With DFT (r2SCAN), we obtain for HfNiGe2 in Pmc21 (remark: doubtful: it includes the strain energy of another functional's geometry) a formation energy of -0.27 eV/atom.

With TPSS, we obtain for Pt6InP in P4/mmm (remark: doubtful: it includes the strain energy of another functional's geometry) a formation energy of -0.14 eV/atom.

With PW91, we obtain for BiIn3O6 in R3 (remark: doubtful: it includes the strain energy of another functional's geometry) a formation energy of -1.42 eV/atom.

With DFT-PBE, we obtain for SnSi<sub>2</sub>Ge<sub>3</sub> in No. 156 a formation energy of 0.08 eV/atom.

With DFT (r2SCAN), we obtain for a sheet of BeSiCSe a formation energy of 0.26 eV/atom.

Calculations on TaSbO<sub>5</sub> in No. 38 with DFT-PBEsol yield a formation energy of -2.11 eV/atom.

Calculations on InGaAlP<sub>3</sub> in No. 44 with rSCAN (remark: doubtful: it includes the strain energy of another functional's geometry) yield a formation energy of -0.54 eV/atom.

With DFT (r2SCAN), we obtain for Ti<sub>3</sub>MoN<sub>2</sub> in No. 7 (remark: doubtful: it includes the strain energy of another functional's geometry) a formation energy of -1.21 eV/atom.

Calculations on SiWO<sub>5</sub> in No. 107 with DFT-PBE yield a formation energy of -2.19 eV/atom.

With DFT (LDA), we obtain for NaLiTa<sub>2</sub>O<sub>6</sub> in No. 146 a formation energy of -3.17 eV/atom.

With optB88-vdW, we obtain for PtTeSe in No. 156 a formation energy of -0.32 eV/atom.

Calculations on Ni<sub>6</sub>AlSn<sub>6</sub> in No. 191 with DFT-PBE yield a formation energy of -0.11 eV/atom.

Calculations on Ti4RhAl7 in Pmmm with DFT-PBEsol (remark: doubtful: it includes the strain energy of another functional's geometry) yield a formation energy of -0.48 eV/atom.

With r2SCAN+rVV10, we obtain for In<sub>4</sub>TeSe<sub>2</sub>S in No. 8 (remark: doubtful: it includes the strain energy of another functional's geometry) a formation energy of -0.51 eV/atom.

Calculations on NdCo9Si2 in I41/amd with DFT-PBE yield a formation energy of -0.28 eV/atom.

With DFT-PBE, we obtain for TaWMoRu in No. 216 a formation energy of -0.10 eV/atom.